{"compound": "CaNi2Ga2", "system": "(100)-oriented film, about 8 Å thick, with Eu for the outermost Ca", "method": "HSE", "remark": "doubtful: the cells may be in different spin or electronic states, so their differences needn't come from the stated change", "electronic DOS in a window of about ±0.2 eV centered on the Fermi energy [states/eV per atom]": 0.396}
{"compound": "Cu2Sb-type MnAlGe", "space_group": "P4/nmm", "expt.": "ordered moment 1.7 μB (Cu2Sb type, for Mn, M(I) site)", "method": "GGA-PBEsol", "electronic DOS in a window of about ±0.2 eV centered on the Fermi energy [states/eV per atom]": 0.607, "spin polarization P close to the Fermi level [%]": -38.16, "largest on-site spin moment [μB]": 1.808}
{"compound": "(101)-oriented Y5PtZn4 surface", "space_group": "P4/mmm", "system": "3.5 Å film", "method": "r²SCAN", "electronic DOS in a window of about ±0.2 eV centered on the Fermi energy [states/eV per atom]": 1.327}
{"compound": "(110)-oriented WIrCo2 surface", "space_group": "Cmcm", "system": "9.1 Å film", "method": "HSE", "electronic DOS in a window of about ±0.2 eV centered on the Fermi energy [states/eV per atom]": 0.423, "spin polarization P close to the Fermi level [%]": 6.24, "largest on-site spin moment [μB]": 1.881}
{"compound": "Fe2CoNi2", "space_group": "R-3m", "system": "(10-11) surface, 4.3 Å film", "method": "r2SCAN+rVV10", "electronic DOS in a window of about ±0.2 eV centered on the Fermi energy [states/eV per atom]": 0.625, "spin polarization P close to the Fermi level [%]": -53.35, "largest on-site spin moment [μB]": 3.132}
{"compound": "(100)-oriented Co2NiAgAl4 surface", "space_group": "Cmmm", "system": "12.1 Å film", "method": "r²SCAN", "electronic DOS in a window of about ±0.2 eV centered on the Fermi energy [states/eV per atom]": 0.465}
{"compound": "(001)-oriented TiPd4 surface", "space_group": "I4/m", "system": "3.8 Å film", "method": "DFT-LDA", "electronic DOS in a window of about ±0.2 eV centered on the Fermi energy [states/eV per atom]": 0.873}
{"compound": "(100)-oriented YPt2Cu surface", "space_group": "I4/mmm", "system": "10.2 Å film", "method": "MS-PBEl", "remark": "doubtful", "electronic DOS in a window of about ±0.2 eV centered on the Fermi energy [states/eV per atom]": 0.482}
{"compound": "(110)-oriented Fe4CoPt2Ni surface", "space_group": "P4mm", "system": "7.5 Å film", "method": "r²SCAN", "electronic DOS in a window of about ±0.2 eV centered on the Fermi energy [states/eV per atom]": 0.683, "spin polarization P close to the Fermi level [%]": -61.93, "largest on-site spin moment [μB]": 3.427}
{"compound": "Hf3V2S10", "space_group": "C2/m", "system": "free-standing 2D crystal, 1 layer", "method": "DFT-LDA", "electronic DOS in a window of about ±0.2 eV centered on the Fermi energy [states/eV per atom]": 0.394, "spin polarization P close to the Fermi level [%]": 81.16, "largest on-site spin moment [μB]": 0.944}
{"compound": "Ta2Te2Se", "space_group": "C2/m", "system": "free-standing 2D crystal, 1 layer", "method": "r2SCAN+D3(BJ)", "electronic DOS in a window of about ±0.2 eV centered on the Fermi energy [states/eV per atom]": 0.419}
{"compound": "Pd3AuSn", "space_group": "C2/c", "method": "HSE", "electronic DOS in a window of about ±0.2 eV centered on the Fermi energy [states/eV per atom]": 0.322}
{"compound": "InGaBi2", "system": "(110)-oriented film, about 13 Å thick (on the ordered crystal's own axes), with P for the outermost Bi", "method": "HSE", "remark": "doubtful", "electronic DOS in a window of about ±0.2 eV centered on the Fermi energy [states/eV per atom]": 0.328}
{"compound": "(11-20)-oriented CaYPt4Sn2 surface", "space_group": "P-6m2", "system": "11.3 Å film", "method": "HSE", "electronic DOS in a window of about ±0.2 eV centered on the Fermi energy [states/eV per atom]": 0.410}
{"compound": "NpSi", "space_group": "Cmcm", "system": "(001) surface, 13.6 Å film", "method": "r²SCAN", "electronic DOS in a window of about ±0.2 eV centered on the Fermi energy [states/eV per atom]": 1.737}
{"compound": "SrLa4Pt4", "system": "(100)-oriented film, about 10 Å thick (on the ordered crystal's own axes)", "method": "r²SCAN", "electronic DOS in a window of about ±0.2 eV centered on the Fermi energy [states/eV per atom]": 0.614}
{"compound": "SrPd2Al", "space_group": "R-3m", "system": "(10-10) surface, 10.0 Å film", "method": "optPBE-vdW", "remark": "doubtful", "electronic DOS in a window of about ±0.2 eV centered on the Fermi energy [states/eV per atom]": 0.505}
{"compound": "Au5Zn4Ge", "space_group": "P4/mmm", "method": "r²SCAN", "electronic DOS in a window of about ±0.2 eV centered on the Fermi energy [states/eV per atom]": 0.228}
{"compound": "(101)-oriented Ti5Ga3 surface", "space_group": "I4/mcm", "system": "11.1 Å film", "method": "r²SCAN", "remark": "doubtful", "electronic DOS in a window of about ±0.2 eV centered on the Fermi energy [states/eV per atom]": 0.629, "spin polarization P close to the Fermi level [%]": 11.49, "largest on-site spin moment [μB]": 1.266}
{"compound": "Lu2CAt2", "space_group": "P-3m1", "method": "DFT-LDA", "electronic DOS in a window of about ±0.2 eV centered on the Fermi energy [states/eV per atom]": 0.116}
{"compound": "CsReCl6", "system": "(11-20) film, about 14 Å thick (on the ordered crystal's own axes)", "method": "GGA-PBEsol", "electronic DOS in a window of about ±0.2 eV centered on the Fermi energy [states/eV per atom]": 0.662, "spin polarization P close to the Fermi level [%]": 99.99, "largest on-site spin moment [μB]": 1.269}
{"compound": "MgHf4N5", "system": "(001)-oriented film, about 9 Å thick ({100} on the underlying cubic axes), with Ca for the outermost Mg", "method": "rev-vdW-DF2", "electronic DOS in a window of about ±0.2 eV centered on the Fermi energy [states/eV per atom]": 0.182}
{"compound": "Y2Au2Pb", "system": "(100) film, about 8 Å thick", "method": "GGA-PBEsol", "remark": "doubtful", "electronic DOS in a window of about ±0.2 eV centered on the Fermi energy [states/eV per atom]": 0.652}
{"compound": "Y2Zn2Al", "system": "(100)-oriented film, about 10 Å thick (on the ordered crystal's own axes), with Sc for the outermost Y", "method": "HSE", "electronic DOS in a window of about ±0.2 eV centered on the Fermi energy [states/eV per atom]": 0.698}